[HSE06] β-Si3N4, point defect Va_{N}, charge 0, spin 1/2, on the N site with 3 Si at a mean 1.73 Å, about Cs symmetry, nucleus: N with 3 Si at 1.73 to 1.74 Å, 1.74 Å from the atom with the most spin, mean of 2 alike: net p spin on the atom (in its PAW sphere) = 0.026 electrons
[HSE06] monoclinic HfO2 (space group No. 14), point defect Mo_{i}, charge +1, spin 1/2, about C1 symmetry, nucleus: O with 4 Hf at 2.14 to 2.36 Å, 2.82 Å from the atom with the most spin: net p spin on the atom (in its PAW sphere) = 0.027 electrons
[HSE06] wurtzite GaN (space group P63mc), Na on Ga's site, charge -1, spin 1/2, about Cs symmetry, nucleus: N with 4 Ga at 1.94 to 1.96 Å, 2.93 Å from the atom with the most spin, mean of 2 alike: net p spin on the atom (in its PAW sphere) = 0.035 electrons
[HSE06] α-quartz SiO2, Cu_{i}–N_{O} complex, charge -1, spin 1/2, about C1 symmetry, nucleus: O with 2 Si at 1.60 to 1.71 Å, 2.74 Å from the atom with the most spin (remark: this charge is never the stable one): net p spin on the atom (in its PAW sphere) = 0.099 electrons